First-principles data

| crystal | space group | functional | remark | directional harmonic mean hole mass ⟨1/m_h*⟩⁻¹ [m_e] |
|---|---|---|---|---|
| SrRuZnH6 | No. 160 | r²SCAN+D3(BJ)+SOC | - | 6.212 |
| CdTiTeO6 | No. 149 | DFT-r2SCAN | doubtful | 2.075 |